When the reaction Ru(PhEt)(chd)* → Ru(cyclo[C(CHCH3)CHCHCHCHCH])(chd)* + H* on Ru(0001) precovered with 7.5 NH per nm² (1.59 nm² cell, PhEt: ethylbenzene, chd: 1,3-cyclohexadiene) is calculated with RPBE//rev-vdW-DF2 (remark: the reactant is unbound in this method, so this means little), the activation barrier from the adsorbed reactant is 2.17 eV. When the reaction MoO(PhEt)* → MoO* + PhEt* on Mo(110) (PhEt: ethylbenzene) is calculated with RPBE//rev-vdW-DF2 (remark: the saddle has no imaginary mode on a rigid slab), the activation barrier from the adsorbed reactant is 0.68 eV.